compound, case, method, remark, result
the reaction Rh(cod)(Cp)* → Rh(cyclo[CCHCHCHCH])(cod)* + H* on Rh(111) precovered with 10.2 H per nm², "1.57 nm² cell, cod: 1,5-cyclooctadiene", rev-vdW-DF2, "the barrier may be too high, as the path starts above the reactants' lowest state", C-H distance in the transition state (breaking bond) 1.50 Å; magnitude of the transition state's imaginary frequency (rigid slab) 521 cm-1; net Bader charge on the adsorbate in the transition state 0.17 e; zero-point correction to the forward barrier -0.13 eV
the reaction CH2C(O)CHC(C)O* + O* → CH2C(O)CC(C)O* + OH* on Mo(321), -, rev-vdW-DF2, -, C-H distance in the transition state (breaking bond) 1.60 Å; H-O distance in the transition state (forming bond) 1.16 Å; magnitude of the transition state's imaginary frequency (rigid slab) 1205 cm-1; net Bader charge on the adsorbate in the transition state -3.45 e; zero-point correction to the forward barrier -0.16 eV
reaction Ru(C6H6)* + O* → Ru(cyclo[CCHCHCHCHCH])* + OH* on Ru(10-15), -, rev-vdW-DF2, -, C-H distance in the transition state (breaking bond) 1.46 Å; H-O distance in the transition state (forming bond) 1.16 Å; magnitude of the transition state's imaginary frequency (rigid slab) 1198 cm-1; net Bader charge on the adsorbate in the transition state -0.64 e; zero-point correction to the forward barrier -0.12 eV